First-principles data

At the PBEsol level, orthorhombic InGaAlSb₃ [Imm2] (strained +1.5% in shear between [010] and [100]) shows an energy relative to the unstrained cell of 0.397 meV/atom and a shear stress of 0.276 GPa.